First-principles data

KAlSe2 (C2/c) by AM05 → calculated energy gap 2.75 eV
NiCu2Al2(0 1 0) surface (Cm), 5.3 Å thick film by WC → calculated energy gap 0.00 eV
As4O2SeS3 (Cm) by HSE06+D3 → calculated energy gap 1.90 eV
TiMnCoGe(1 1 0) surface (F-43m), 8.1 Å thick film by optPBE-vdW → calculated energy gap 0.00 eV
TiCo3Al2(1 1 0) surface (P4/mmm), 4.1 Å thick film by GGA-PBEsol → calculated energy gap 0.00 eV
MgIrZn(1 1 0) surface (I4mm), 8.9 Å thick film by r²SCAN → calculated energy gap 0.00 eV
LaCu2GaGe (P4/nmm), (100) surface, 4.2 Å film by HSE → calculated energy gap 0.00 eV
Nb3Si2(1 0 0) surface (P4/mbm), 13.4 Å thick film by optB88-vdW → calculated energy gap 0.00 eV
HfNiGe(1 1 0) surface (F-43m), 10.2 Å thick film by r²SCAN → calculated energy gap 0.00 eV
Al3AsSb2 (P63mc), (10-10) surface, 11.0 Å film by rSCAN → calculated energy gap 1.04 eV
Mg2Cd4Se2S3Te (Cm) by MS0 → calculated energy gap 1.44 eV
ordered InP0.2As0.8(0 1 0) surface (Imm2), 10.7 Å thick film by GW (G₀W₀@r2SCAN) → calculated energy gap 1.66 eV
B2NP(1 0 0) surface (P-4m2), 7.2 Å thick film by GGA-PBEsol → calculated energy gap 0.00 eV
TbScGe, (001) film, about 8 Å thick by GGA-PBEsol → calculated energy gap 0.00 eV
YNi2CuGa4 (R-3m), (11-20) surface, 10.1 Å film by HSE → calculated energy gap 0.00 eV
Y4ScAu5(1 1 0) surface (P4/mmm), 9.9 Å thick film by vdW-DF3-opt2 → calculated energy gap 0.00 eV